Simulation summary

bare anatase TiO2(101), ordered monolayer of the phosphonic acid C11H26NO3P (R-PO(OH)2 → RPO3H* + H*, R = 11-aminoundecyl, H* on a surface anion); r2SCAN+rVV10 on rev-vdW-DF2 geometries (remark: not checked against measurements; a small difference, which magnifies errors; at one density or more, protons moved, so the layer isn't quite the equation's product); ΔE_rxn per additional molecule for a coverage change from 3.45 to 5.17 nm⁻² (exothermic if negative) -2.6 eV